First-principles data

With harmonic transition-state theory on r2SCAN+rVV10//rev-vdW-DF2, we obtain for the dissociation step *Mo(PF<sub>3</sub>)<sub>6</sub> → *Mo(PF<sub>3</sub>)<sub>5</sub> + *PF<sub>3</sub> on I/Mo(110) with 3.4 I atoms per nm² already on the surface (1.75 nm² cell) (remark: the same calculation in rev-vdW-DF2 missed its lab check on clean surfaces' barriers; the barrier may be too high, as the path starts above the reactants' lowest state; only an estimate, as no saddle converged) a log10 of the probability of reaction per impinging gas molecule at 300 °C, provided the layer does not block it of -13.5.
With harmonic transition-state theory on optB88-vdW//rev-vdW-DF2, we obtain for acac loss from adsorbed Ru(acac)2(CO)<sub>2</sub>, giving Ru(acac)(CO)<sub>2</sub>* and acac*, over Ru(10-15) at a precoverage of 4.1 CH<sub>3</sub> per nm² (1.69 nm² cell, acac: acetylacetonate) (remark: the same calculation in rev-vdW-DF2 missed its lab check on clean surfaces' barriers; any barrier to entering the layer is left out; DFT didn't follow the whole path; may be too fast, as any rise to the separated fragments isn't counted) a log10 of the probability of reaction per impinging gas molecule at 300 °C, provided the layer does not block it of 0.0.
With harmonic transition-state theory on rev-vdW-DF2, we obtain for the reaction HCOOH* → COOH* + H* on Rh(111) precovered with 2.5 Me-amd per nm² (1.57 nm² cell, Me-amd: N,N'-dimethylacetamidinate) (remark: this method missed its lab check on clean surfaces' barriers; the barrier may be too high, as the path starts above the reactants' lowest state; any barrier to entering the layer is left out) a log10 of the probability of reaction per impinging gas molecule at 300 °C, provided the layer does not block it of -0.2.
With harmonic transition-state theory on RPBE//rev-vdW-DF2, we obtain for the reaction (CH3)2NNH2* → N(CH3)2* + NH2* on Ir(111) precovered with 2.5 Me-amd per nm² (1.61 nm² cell, Me-amd: N,N'-dimethylacetamidinate) (remark: any barrier to entering the layer is left out; may be too fast, as any rise to the separated fragments isn't counted) a log10 of the probability of reaction per impinging gas molecule at 300 °C, provided the layer does not block it of -16.2.